Computed values

* Cs₂InBr₃Cl₂ [#8]: HSE06 (remark: doubtful: this method may have relaxed the cell to another structure than the given one) calculated band gap 4.28 eV